{"compound": "Ir3Co4", "space_group": "R3m", "method": "BEEF-vdW", "average DOS within approximately ±0.2 eV of the Fermi level [states/eV per atom]": 1.216, "degree of spin polarisation around E_F [%]": -28.91, "maximum site-projected spin moment [μB]": 1.749}
{"compound": "Au3GeSb", "space_group": "P-1, triclinic", "system": "(0 1 0) facet, 12.4-Å-thick slab", "method": "DFT-PBEsol", "average DOS within approximately ±0.2 eV of the Fermi level [states/eV per atom]": 0.398}
{"compound": "SnTiZr", "space_group": "I4/mmm, tetragonal", "system": "(0 0 1) facet, 7.8-Å-thick slab", "method": "DFT-PBEsol", "average DOS within approximately ±0.2 eV of the Fermi level [states/eV per atom]": 1.359, "degree of spin polarisation around E_F [%]": -12.38, "maximum site-projected spin moment [μB]": 0.305}
{"compound": "AlCu2Co2", "space_group": "I4/mmm, tetragonal", "system": "(0 0 1) facet, 21.3-Å-thick slab", "method": "DFT (LDA)", "average DOS within approximately ±0.2 eV of the Fermi level [states/eV per atom]": 1.125, "degree of spin polarisation around E_F [%]": -58.95, "maximum site-projected spin moment [μB]": 0.705, "E_MCA (positive: easy axis, negative: easy plane) [meV per atom]": -0.074, "MAE per unit area of the film (positive for easy axis) [mJ/m²]": -2.342, "orbital magnetic moment μ_L of the most magnetic species [μB]": 0.023}
{"compound": "GaCuSrN", "space_group": "P4/nmm, tetragonal", "method": "DFT (LDA)", "remark": "doubtful", "average DOS within approximately ±0.2 eV of the Fermi level [states/eV per atom]": 0.273}
{"compound": "NiBa2P", "space_group": "R3m, rhombohedral", "method": "DFT-PBEsol", "average DOS within approximately ±0.2 eV of the Fermi level [states/eV per atom]": 0.662, "mean magnitude of the group velocity on the Fermi surface [10⁵ m/s]": 3.526}
{"compound": "Fe2YGeP", "space_group": "I4mm, tetragonal", "method": "DFT-PBEsol", "average DOS within approximately ±0.2 eV of the Fermi level [states/eV per atom]": 0.617, "shear modulus (VRH average) [GPa]": 100.1, "VRH Young's modulus [GPa]": 247.9, "C11 [GPa]": 295.7, "C12 [GPa]": 103.6, "C13 [GPa]": 99.72}
{"compound": "RuLa5Se4", "space_group": "I4/m, tetragonal", "method": "rMS-RPBEl", "average DOS within approximately ±0.2 eV of the Fermi level [states/eV per atom]": 0.862}
{"compound": "IrNbB3", "space_group": "Cmcm, orthorhombic", "method": "DFT-PBEsol", "average DOS within approximately ±0.2 eV of the Fermi level [states/eV per atom]": 0.260}
{"compound": "In4AuSb", "space_group": "R-3m, rhombohedral", "system": "(11-20) facet, 6.9-Å-thick slab", "method": "DFT-r2SCAN", "average DOS within approximately ±0.2 eV of the Fermi level [states/eV per atom]": 0.430}
{"compound": "Pd2TbGe2", "space_group": "I4/mmm, tetragonal", "system": "(1 0 0) facet, 8.4-Å-thick slab", "method": "DFT-PBEsol", "average DOS within approximately ±0.2 eV of the Fermi level [states/eV per atom]": 1.997, "degree of spin polarisation around E_F [%]": -71.11, "maximum site-projected spin moment [μB]": 5.811}
{"compound": "Ga4InIr5", "space_group": "P4/mmm, tetragonal", "system": "(1 1 0) facet, 8.5-Å-thick slab", "method": "DFT-HSE06", "average DOS within approximately ±0.2 eV of the Fermi level [states/eV per atom]": 0.313}